Cr7Fe intermetallic [R-3m], Cu at the Fe position, 1/4 substitution by DFT (r2SCAN) → density of states N(E) averaged over approximately EF ± 0.4 eV 0.784 states/eV per atom, DOS spin polarization near EF 14.82 %, net magnetic moment of the simulation cell (spin only) 6.511 Bohr magnetons, maximum local spin moment 2.385 Bohr magnetons
BaAg2GaSn [P4/nmm], Mg substituting for Sn, 12.5% Mg by r2SCAN+SOC → density of states N(E) averaged over approximately EF ± 0.4 eV 0.469 states/eV per atom
YScIr intermetallic [P31m], Zr at the Y position, 1/9 substitution by SOGGA → density of states N(E) averaged over approximately EF ± 0.4 eV 1.005 states/eV per atom
CaRhIn4 [Pmma], Sn substituting for In (next to 2 Ca, 8 In and 2 Rh), 1 in 16 by DFT (r2SCAN) → density of states N(E) averaged over approximately EF ± 0.4 eV 0.221 states/eV per atom
CaRu4Sn6 intermetallic [I-42m], Al at the Sn position (site 1 of 2), 1/18 substitution by r2SCAN+SOC → density of states N(E) averaged over approximately EF ± 0.4 eV 0.704 states/eV per atom
Ta3NbC4 [Fmm2] by DFT (PBEsol) → density of states N(E) averaged over approximately EF ± 0.4 eV 0.745 states/eV per atom
Pt(10-11) surface [P6_3/mmc], 8.6 Å thick film by DFT (PBEsol) → density of states N(E) averaged over approximately EF ± 0.4 eV 1.373 states/eV per atom
RhPdNiAl intermetallic [F-43m] by r2SCAN+rVV10 → density of states N(E) averaged over approximately EF ± 0.4 eV 0.816 states/eV per atom, DOS spin polarization near EF -69.12 %, maximum local spin moment 0.852 Bohr magnetons
TaPd6Zn intermetallic [P4/mmm] by WC → density of states N(E) averaged over approximately EF ± 0.4 eV 0.496 states/eV per atom
fluorite-type PtAl2 [Fm-3m], In substituting for Pt, 1 in 16 by DFT (PBEsol) → density of states N(E) averaged over approximately EF ± 0.4 eV 0.367 states/eV per atom
Nb2VPt [P42/mmc], Hf substituting for V, 1 in 8 by SOGGA11 → density of states N(E) averaged over approximately EF ± 0.4 eV 1.119 states/eV per atom, maximum local spin moment 0.003 Bohr magnetons
strontium scandium silver germanide (Sr2ScAg4Ge3) [P-4m2] by HISS → density of states N(E) averaged over approximately EF ± 0.4 eV 0.348 states/eV per atom
Ti8In2C3N3 [P-3m1], W at the Ti position (next to 6 C), 12.5% W doping by WC → density of states N(E) averaged over approximately EF ± 0.4 eV 0.405 states/eV per atom
Fe3Pt4PdNi4 intermetallic [Pm] by hybrid DFT (HSE06) → density of states N(E) averaged over approximately EF ± 0.4 eV 0.286 states/eV per atom, DOS spin polarization near EF -28.61 %, maximum local spin moment 3.692 Bohr magnetons
calcium platinum bismuth phosphide (CaPt7Bi2P2) [I4/mmm], neutral Ca-on-Bi antisite defect, simulation box of 24 atoms by DFT (PBEsol) → density of states N(E) averaged over approximately EF ± 0.4 eV 0.355 states/eV per atom
Ca2ScAg3 intermetallic [P4/mmm], Pd at the Ag position (13-fold site), 16.7% Pd doping by HSE12s (remark: doubtful: the k-mesh, or the interpolation on it, may be too coarse) → density of states N(E) averaged over approximately EF ± 0.4 eV 0.576 states/eV per atom
ordered SrAs1.5P1.5 [Cm] by DFT (r2SCAN) → density of states N(E) averaged over approximately EF ± 0.4 eV 0.054 states/eV per atom, energy relative to the composition-weighted average of SrP3 and SrAs3 in their C2/m forms 35.39 meV per atom
Heusler ZrNi2In [Fm-3m] by DFT (r2SCAN) → density of states N(E) averaged over approximately EF ± 0.4 eV 0.707 states/eV per atom
CaLa2CBi [P4/mmm], B at the C position, 25% B doping by DFT (r2SCAN) → density of states N(E) averaged over approximately EF ± 0.4 eV 0.508 states/eV per atom
α-Ta2C [P-3m1], Ge at the Ta position, 1/18 substitution by r2SCAN+SOC → density of states N(E) averaged over approximately EF ± 0.4 eV 0.234 states/eV per atom
Au13In3 intermetallic [P-6m2], Cd at the In position (site 1 of 2), 1/6 substitution by DFT (r2SCAN) → density of states N(E) averaged over approximately EF ± 0.4 eV 0.276 states/eV per atom
Ag2GaAl6 intermetallic [C2/m], neutral interstitial C, simulation box of 27 atoms by DFT (PBEsol) → density of states N(E) averaged over approximately EF ± 0.4 eV 0.361 states/eV per atom
Sc8CdGa23 [P4/mmm] by DFT (r2SCAN) → density of states N(E) averaged over approximately EF ± 0.4 eV 0.318 states/eV per atom
Mn3Pt5 intermetallic [P2/m], neutral interstitial H, simulation box of 32 atoms by DFT (r2SCAN) → density of states N(E) averaged over approximately EF ± 0.4 eV 0.468 states/eV per atom, net magnetic moment of the simulation cell (spin only) 0.031 Bohr magnetons, maximum local spin moment 4.144 Bohr magnetons
ZnPt20Ag15 intermetallic [Cm] by DFT-LDA → density of states N(E) averaged over approximately EF ± 0.4 eV 0.805 states/eV per atom
SrW4O12 [Im-3m], neutral W interstitial, 34-atom cell by DFT (r2SCAN) (remark: doubtful: the cell's symmetry or starting geometry may have kept it from a lower structure) → density of states N(E) averaged over approximately EF ± 0.4 eV 0.326 states/eV per atom
Nb2Mn3Pt intermetallic [R-3m], Au at the Pt position, 1/4 substitution by r2SCAN+SOC → density of states N(E) averaged over approximately EF ± 0.4 eV 0.978 states/eV per atom
SrMg4Ag2 intermetallic [P4_2/mnm] by HSE12s → density of states N(E) averaged over approximately EF ± 0.4 eV 0.366 states/eV per atom
nickel zinc arsenide (NiZnAs) [F-43m] by LAK → density of states N(E) averaged over approximately EF ± 0.4 eV 0.420 states/eV per atom
AuCu3Zn4 intermetallic [P4/mmm] by hybrid DFT (HSE06) → density of states N(E) averaged over approximately EF ± 0.4 eV 0.210 states/eV per atom
Nb2V3Rh intermetallic [P6_3/mmc], Ta at the Nb position, 1/12 substitution by r2SCAN+SOC → density of states N(E) averaged over approximately EF ± 0.4 eV 0.980 states/eV per atom
scandium titanium ruthenium silicide (Sc2TiRu3Si3) [Cm] by HISS+SOC → density of states N(E) averaged over approximately EF ± 0.4 eV 0.221 states/eV per atom